orthorhombic BaTiO₃(010) grown on rhombohedral AlF₃(10-14) / r2SCAN+rVV10 / work of separation: 1.37 J/m² / shortest distance across: 1.82 Å / interface dipole: -3.05 eV